Computed values

r2SCAN-D4/SMD//B3LYP-D4 with no outer waters run on aqueous conversion of [RuF(OH)4(H2O)]²⁻ (octahedral, doublet) to [RuF(OH)4]²⁻ (square pyramidal, quartet), balanced by liquid water (remark: not checked against measurements) finished: change in standard Gibbs free energy at 25 °C = 16.4 kJ mol⁻¹
r2SCAN-D4/SMD//B3LYP-D4 with no outer waters run on the aqueous conversion of [Cu(C2H8N2)(H2O)3]²⁺ (square pyramidal, doublet, ligand bound by 2 amine N) to [Cu(C2H8N2)(H2O)2]²⁺ (square planar, doublet, ligand bound by 2 amine N), balanced by liquid water; ligand, in any protonation state: ethylenediamine (remark: not checked against measurements) finished: change in standard Gibbs free energy at 25 °C = 15.4 kJ mol⁻¹
r2SCAN-D4/SMD//B3LYP-D4 with no outer waters run on aqueous conversion of [La(C2H3O2)(H2O)8]²⁺ (tricapped trigonal prismatic, singlet, ligand bound by 1 carboxyl O) to [La(C2H3O2)(H2O)7]²⁺ (tricapped trigonal prismatic, singlet, ligand bound by 2 carboxyl O), balanced by liquid water; ligand, in any protonation state: acetate (remark: not checked against measurements) finished: change in standard Gibbs free energy at 25 °C = -3.6 kJ mol⁻¹
ωB97M-V/SMD//B3LYP-D4 with no outer waters run on aqueous conversion of [Ti(C6H5O2)(OH)(H2O)4]²⁺ (octahedral, singlet, ligand bound by 1 phenolic O, protonated at phenolic O) to [TiO(C6H6O2)(H2O)4]²⁺ (octahedral, singlet, ligand bound by 1 phenolic OH, protonated at coordinated phenolic O and phenolic O), balanced by liquid water; ligand, in any protonation state: catecholate (remark: not checked against measurements) finished: change in standard Gibbs free energy at 25 °C = 10.8 kJ mol⁻¹
ωB97M-V/SMD//B3LYP-D4 with no outer waters run on aqueous conversion of [Sr(H3SiO4)(H2O)6]⁺ (distorted dodecahedral, singlet, ligand bound by 1 O and 1 OH, protonated at O ×2 and coordinated O) to [Sr(H3SiO4)(H2O)7]⁺ (dodecahedral, singlet, ligand bound by 1 O, protonated at O ×3), balanced by liquid water; ligand, in any protonation state: silicate (remark: not checked against measurements) finished: change in standard Gibbs free energy at 25 °C = 4.6 kJ mol⁻¹
r2SCAN-D4/SMD//B3LYP-D4 with no outer waters run on aqueous conversion of [Zn(C5H5N)(H2O)5]²⁺ (octahedral, singlet, ligand bound by 1 ring N) to [Zn(C5H5N)(H2O)4]²⁺ (trigonal bipyramidal, singlet, ligand bound by 1 ring N), balanced by liquid water; ligand, in any protonation state: pyridine (remark: not checked against measurements) finished: change in standard Gibbs free energy at 25 °C = 8.6 kJ mol⁻¹
ωB97M-V/SMD//B3LYP-D4 with no outer waters run on aqueous conversion of [Co(C3H4N2)2(H2O)4]²⁺ (octahedral, quartet, ligand bound by 2 ring N, protonated at ring N ×2) to [Co(C3H4N2)2(H2O)3]²⁺ (trigonal bipyramidal, quartet, ligand bound by 2 ring N, protonated at ring N ×2), balanced by liquid water; ligand, in any protonation state: imidazole (remark: not checked against measurements) finished: change in standard Gibbs free energy at 25 °C = 18.2 kJ mol⁻¹
PBE0-D3(BJ)/SMD//B3LYP-D4 with no outer waters run on aqueous conversion of [Cd(NH2OH)(OH)(H2O)4]⁺ (octahedral, singlet, ligand bound by 1 amine N, protonated at O on N) to [Cd(NH2OH)(OH)(H2O)3]⁺ (trigonal bipyramidal, singlet, ligand bound by 1 amine N, protonated at O on N), balanced by liquid water; ligand, in any protonation state: hydroxylamine (remark: not checked against measurements) finished: change in standard Gibbs free energy at 25 °C = 2.7 kJ mol⁻¹
ωB97M-V/SMD//B3LYP-D4 with 12 explicit outer waters and a learned potential's vibrations run on the aqueous conversion of [PbF(H2O)3]⁺ (seesaw, singlet) to [PbF(H2O)5]⁺ (pentagonal pyramidal, singlet), balanced by liquid water (remark: not checked against measurements; unsure by about 10 kJ/mol) finished: change in standard Gibbs free energy at 25 °C = 24.0 kJ mol⁻¹
r2SCAN-D4/SMD//B3LYP-D4 with no outer waters run on aqueous conversion of [Co(O2)(H2O)5]⁺ (octahedral, quintet, ligand bound by 1 O) to [Co(O2)(H2O)4]⁺ (trigonal bipyramidal, quintet, ligand bound by 1 O), balanced by liquid water; ligand, in any protonation state: peroxide (remark: not checked against measurements; a ligand is largely a radical, so the oxidation state is only formal) finished: change in standard Gibbs free energy at 25 °C = 22.8 kJ mol⁻¹
PBE0-D3(BJ)/SMD//B3LYP-D4 with no outer waters run on the aqueous conversion of [Sn(C2H4NO2)(OH)3(H2O)] (distorted octahedral, singlet, ligand bound by 1 amine N and 1 carboxyl O) to [Sn(C2H4NO2)(OH)3] (trigonal bipyramidal, singlet, ligand bound by 1 amine N and 1 carboxyl O), balanced by liquid water; ligand, in any protonation state: glycinate (remark: not checked against measurements) finished: change in standard Gibbs free energy at 25 °C = 14.1 kJ mol⁻¹
ωB97M-V/SMD//B3LYP-D4 with 12 explicit outer waters and a learned potential's vibrations run on aqueous conversion of [ScF2(H2O)4]⁺ (octahedral, singlet) to [ScF2(H2O)6]⁺ (dodecahedral, singlet), balanced by liquid water (remark: not checked against measurements; unsure by about 10 kJ/mol) finished: change in standard Gibbs free energy at 25 °C = 36.0 kJ mol⁻¹
LC-ωPBE-D3(BJ)/SMD//B3LYP-D4 with no outer waters run on aqueous conversion of [In(C4H5NO4)(H2O)3]⁺ (octahedral, singlet, ligand bound by 1 amine N and 2 carboxyl O) to [In(C4H6NO4)(OH)(H2O)4]⁺ (octahedral, singlet, ligand bound by 1 carboxyl O, protonated at amine N), balanced by liquid water; ligand, in any protonation state: L-aspartate (remark: not checked against measurements) finished: change in standard Gibbs free energy at 25 °C = 19.4 kJ mol⁻¹
PBE0-D3(BJ)/SMD//B3LYP-D4 with no outer waters run on aqueous conversion of [Zn(C2H2O2S)(H2O)4] (octahedral, singlet, ligand bound by 1 carboxyl O and 1 thiol S) to [Zn(C2H2O2S)(H2O)2] (tetrahedral, singlet, ligand bound by 1 carboxyl O and 1 thiol S), balanced by liquid water; ligand, in any protonation state: thioglycolate (remark: not checked against measurements) finished: change in standard Gibbs free energy at 25 °C = -14.9 kJ mol⁻¹
r2SCAN-D4/SMD//B3LYP-D4 with no outer waters run on aqueous conversion of [Cd(C2H7NO)(H2O)4]²⁺ (octahedral, singlet, ligand bound by 1 alcohol OH and 1 amine N, protonated at coordinated alcohol O) to [Cd(C2H7NO)(H2O)3]²⁺ (trigonal bipyramidal, singlet, ligand bound by 1 alcohol OH and 1 amine N, protonated at coordinated alcohol O), balanced by liquid water; ligand, in any protonation state: ethanolamine (remark: not checked against measurements) finished: change in standard Gibbs free energy at 25 °C = 14.1 kJ mol⁻¹
LC-ωPBE-D3(BJ)/SMD//B3LYP-D4 with no outer waters run on the aqueous conversion of [HfF(OH)2(H2O)4]⁺ (pentagonal bipyramidal, singlet) to [HfF(OH)2(H2O)3]⁺ (octahedral, singlet), balanced by liquid water (remark: not checked against measurements) finished: change in standard Gibbs free energy at 25 °C = -17.6 kJ mol⁻¹
LC-ωPBE-D3(BJ)/SMD//B3LYP-D4 with no outer waters run on the aqueous conversion of [WO2(HPO4)(H2PO4)(OH)(H2O)]²⁻ (distorted octahedral, singlet, ligand bound by 2 phosphoryl O, protonated at phosphoryl O ×3) to [WO2(HPO4)2]²⁻ (octahedral, singlet, ligand bound by 4 phosphoryl O, protonated at phosphoryl O ×2), balanced by liquid water; ligand, in any protonation state: phosphate (remark: not checked against measurements) finished: change in standard Gibbs free energy at 25 °C = 4.0 kJ mol⁻¹
ωB97M-V/SMD//B3LYP-D4 with 12 explicit outer waters and a learned potential's vibrations run on aqueous conversion of [Ni(CO3)(H2O)4] (octahedral, triplet, ligand bound by 2 O) to [Ni(CO3)(H2O)5] (octahedral, triplet, ligand bound by 1 O), balanced by liquid water; ligand, in any protonation state: carbonate (remark: not checked against measurements; unsure by about 10 kJ/mol) finished: change in standard Gibbs free energy at 25 °C = 8.0 kJ mol⁻¹
PBE0-D3(BJ)/SMD//B3LYP-D4 with no outer waters run on the aqueous conversion of [Ce(SO4)2(OH)(H2O)5]²⁻ (dodecahedral, doublet, ligand bound by 2 sulfuryl O) to [Ce(SO4)2(OH)(H2O)3]²⁻ (pentagonal bipyramidal, doublet, ligand bound by 3 sulfuryl O), balanced by liquid water; ligand, in any protonation state: sulfate (remark: not checked against measurements) finished: change in standard Gibbs free energy at 25 °C = -16.7 kJ mol⁻¹
ωB97M-V/SMD//B3LYP-D4 with 12 explicit outer waters and a learned potential's vibrations run on aqueous conversion of [Mn(C3H4N2)(OH)(H2O)4]⁺ (octahedral, sextet, ligand bound by 1 ring N, protonated at ring N) to [Mn(C3H3N2)(H2O)5]⁺ (octahedral, sextet, ligand bound by 1 ring N), balanced by liquid water; ligand, in any protonation state: imidazole (remark: not checked against measurements; unsure by about 10 kJ/mol) finished: change in standard Gibbs free energy at 25 °C = 19.0 kJ mol⁻¹
LC-ωPBE-D3(BJ)/SMD//B3LYP-D4 with no outer waters run on aqueous conversion of [Ta(C6H6O7)(OH)3(H2O)] (distorted octahedral, singlet, ligand bound by 1 alcohol O and 1 carboxyl O, protonated at carboxyl O ×2) to [Ta(C6H5O7)(OH)2(H2O)] (octahedral, singlet, ligand bound by 1 alcohol O and 2 carboxyl O, protonated at carboxyl O), balanced by liquid water; ligand, in any protonation state: citrate (remark: not checked against measurements) finished: change in standard Gibbs free energy at 25 °C = 15.5 kJ mol⁻¹
LC-ωPBE-D3(BJ)/SMD//B3LYP-D4 with no outer waters run on the aqueous conversion of [Ce(NO3)(OH)(H2O)6]⁺ (distorted tricapped trigonal prismatic, doublet, ligand bound by 2 O) to [Ce(NO3)(OH)(H2O)4]⁺ (pentagonal bipyramidal, doublet, ligand bound by 2 O), balanced by liquid water; ligand, in any protonation state: nitrate (remark: not checked against measurements) finished: change in standard Gibbs free energy at 25 °C = -1.3 kJ mol⁻¹
LC-ωPBE-D3(BJ)/SMD//B3LYP-D4 with no outer waters run on aqueous conversion of [PbCl(OH)(H2O)2] (seesaw, singlet) to [PbCl(OH)(H2O)] (trigonal pyramidal, singlet), balanced by liquid water (remark: not checked against measurements) finished: change in standard Gibbs free energy at 25 °C = -8.8 kJ mol⁻¹
ωB97M-V/SMD//B3LYP-D4 with no outer waters run on aqueous conversion of [ZnF(OH)(H2O)3] (trigonal bipyramidal, singlet) to [ZnF(OH)(H2O)4] (octahedral, singlet), balanced by liquid water (remark: not checked against measurements) finished: change in standard Gibbs free energy at 25 °C = 12.6 kJ mol⁻¹
ωB97M-V/SMD//B3LYP-D4 with no outer waters run on aqueous conversion of [Ru(C2H7O7P2)(H2O)5]²⁺ (octahedral, doublet, ligand bound by 1 phosphoryl O, protonated at alcohol O and phosphoryl O ×3) to [Ru(C2H7O7P2)(H2O)4]²⁺ (octahedral, doublet, ligand bound by 2 phosphoryl O, protonated at alcohol O and phosphoryl O ×3), balanced by liquid water; ligand, in any protonation state: 1-hydroxyethane-1,1-diphosphonate (remark: not checked against measurements) finished: change in standard Gibbs free energy at 25 °C = -5.0 kJ mol⁻¹
LC-ωPBE-D3(BJ)/SMD//B3LYP-D4 with no outer waters run on aqueous conversion of [Cd(H2O2)(OH)2(H2O)2] (distorted square pyramidal, singlet, ligand bound by 1 OH, protonated at O and coordinated O) to [Cd(HO2)(OH)(H2O)3] (square pyramidal, singlet, ligand bound by 1 O, protonated at O), balanced by liquid water; ligand, in any protonation state: peroxide (remark: not checked against measurements) finished: change in standard Gibbs free energy at 25 °C = 1.3 kJ mol⁻¹
PBE0-D3(BJ)/SMD//B3LYP-D4 with no outer waters run on aqueous conversion of [Bi(C3H4N2)(H2O)7]³⁺ (dodecahedral, singlet, ligand bound by 1 ring N, protonated at ring N) to [Bi(C3H4N2)(H2O)6]³⁺ (pentagonal bipyramidal, singlet, ligand bound by 1 ring N, protonated at ring N), balanced by liquid water; ligand, in any protonation state: imidazole (remark: not checked against measurements) finished: change in standard Gibbs free energy at 25 °C = 5.4 kJ mol⁻¹
r2SCAN-D4/SMD//B3LYP-D4 with no outer waters run on the aqueous conversion of [Fe(NH3)3(H2O)3]²⁺ (octahedral, quintet) to [Fe(NH3)3(H2O)2]²⁺ (trigonal bipyramidal, quintet), balanced by liquid water (remark: not checked against measurements) finished: change in standard Gibbs free energy at 25 °C = 8.7 kJ mol⁻¹
r2SCAN-D4/SMD//B3LYP-D4 with no outer waters run on aqueous conversion of [Cu(C2H3N3)(OH)] (linear, singlet, ligand bound by 1 ring N, protonated at ring N) to [Cu(C2H2N3)(H2O)] (linear, singlet, ligand bound by 1 ring N), balanced by liquid water; ligand, in any protonation state: 1,2,4-triazole (remark: not checked against measurements) finished: change in standard Gibbs free energy at 25 °C = 5.9 kJ mol⁻¹
r2SCAN-D4/SMD//B3LYP-D4 with no outer waters run on aqueous conversion of [Ga(C2H2O2S)(H2O)4]⁺ (octahedral, singlet, ligand bound by 1 carboxyl O and 1 thiol S) to [Ga(C2H3O2S)(OH)(H2O)2]⁺ (trigonal bipyramidal, singlet, ligand bound by 1 carboxyl O and 1 thiol S, protonated at carboxyl O), balanced by liquid water; ligand, in any protonation state: thioglycolate (remark: not checked against measurements) finished: change in standard Gibbs free energy at 25 °C = 11.9 kJ mol⁻¹
ωB97M-V/SMD//B3LYP-D4 with no outer waters run on the aqueous conversion of [TaF4(OH)(H2O)] (octahedral, singlet) to [TaF4(OH)(H2O)2] (capped trigonal prismatic, singlet), balanced by liquid water (remark: not checked against measurements) finished: change in standard Gibbs free energy at 25 °C = 24.1 kJ mol⁻¹
PBE0-D3(BJ)/SMD//B3LYP-D4 with no outer waters run on aqueous conversion of [Ru(NH2OH)2(H2O)4]³⁺ (octahedral, doublet, ligand bound by 1 O on N and 1 amine N, protonated at O on N and amine N) to [Ru(NH2OH)2(H2O)4]³⁺ (octahedral, doublet, ligand bound by 2 amine N, protonated at O on N ×2), ligand, in any protonation state: hydroxylamine (remark: not checked against measurements) finished: change in standard Gibbs free energy at 25 °C = 4.2 kJ mol⁻¹